First-principles data

Formula  Space group  Theory  Result
nickel phosphate  Cmce  r2SCAN+U  conduction-band effective mass along a 1.2 m_e; me*[010] 9.4 m_e; electron effective mass along [001] 24 m_e
Ba6 Lu2 O18 W3  R-3m  DFT-r2SCAN  me* (∥ ab) 1.2 m_e
Ag2 F8 Ge1 Sr1  P2/m  DFT-r2SCAN  me* (⊥ ab) 0.51 m_e; me*[010] 0.54 m_e; conduction-band effective mass along a 0.63 m_e
In1 P3 Rb6 S14  C2/c  r2SCAN+rVV10  electron effective mass in a direction tilted 2 degrees from the c axis 3.9 m_e; electron effective mass m* along a direction tilted 2° from the reciprocal axis a* 10 m_e; me*[010] 12 m_e